Crystal & Symmetry & System & Method & Remark & Formation energy [eV atom⁻¹] & observed \\
\hline
BiH$_6$KMg & P3m1, trigonal & - & DFT (PBEsol) & - & 0.11 & - \\
IrNiSi$_4$ & R-3m, rhombohedral & - & MACE-MPA-0 (machine-learned potential) & - & -0.42 & - \\
ordered WS$_{0.75}$Se$_{1.25}$ & Cm, monoclinic & - & DFT (LDA) & doubtful: it includes the strain energy of another functional's geometry & -0.75 & - \\
MoNSb & P4/nmm, tetragonal & - & DFT (PBEsol) & - & 0.38 & - \\
Hf$_2$O$_6$PbSr & I-42m, tetragonal & - & DFT (PBEsol) & - & -3.08 & - \\
CoH$_3$Ru & Cmcm, orthorhombic & - & MACE-MPA-0 (machine-learned potential) & - & 0.15 & - \\
InO$_3$Sc & R32, rhombohedral & ordering with R32 symmetry, 88% of pairs unlike & MACE-MPA-0 (machine-learned potential) & - & -2.68 & - \\
CsMnAs2Te7 & C2 & - & DFT (PBE) & - & -0.15 & - \\
indium vanadate & Cmmm, orthorhombic & - & DFT (LDA) & - & -2.26 & - \\
Zr2WC3 & I4/mmm & - & DFT (PBE) & - & -0.57 & - \\
KNaO$_6$Ta$_2$ & P4/mmm, tetragonal & - & SevenNet-0 (machine-learned potential) & - & -2.69 & - \\
CP$_2$V$_4$ & P-62m, hexagonal & - & BLYP & doubtful: it includes the strain energy of another functional's geometry & -0.68 & - \\
CdMnO$_6$Ti$_2$ & R-3, rhombohedral & ordering with R-3 symmetry, 0% of pairs unlike & DFT (PBE) & not the ground state & -2.34 & - \\
Al$_3$Cu$_3$Ni & Cm, monoclinic & - & PET-OMat-S (machine-learned potential) & - & -0.30 & - \\
S$_8$Ta$_3$W & Cmmm, orthorhombic & - & WC & doubtful: it includes the strain energy of another functional's geometry & -0.83 & - \\
N$_3$NbTa$_2$ & P-6, hexagonal & - & WC & doubtful: it includes the strain energy of another functional's geometry & -1.34 & - \\
Al$_2$Cu & P4/mmm, tetragonal & - & PET-OMat-S (machine-learned potential) & - & -0.04 & Al2Cu (I4/mcm): formation enthalpy -9.75 kcal/mol (298 K) \\
GaIn2BSb4 & Pm & - & PET-OMat-S (machine-learned potential) & - & 0.16 & - \\
CdSbGaS4 & I-4 & - & DFT (PBEsol) & - & -0.38 & - \\
Ag3Sn4 & I4/mmm & - & DFT (PBEsol) & - & 0.01 & - \\
Ru$_2$Si$_2$SrZr & P4mm, tetragonal & - & DFT (PBE) & - & -0.55 & - \\
O$_7$Sc$_3$Ta & C222$_1$, orthorhombic & - & MACE-MPA-0 (machine-learned potential) & - & -3.43 & - \\
MoCrAlC & P63mc & - & DFT (PBEsol) & - & -0.21 & - \\
HgSeTeZn & R3m, rhombohedral & - & SevenNet-0 (machine-learned potential) & - & -0.38 & - \\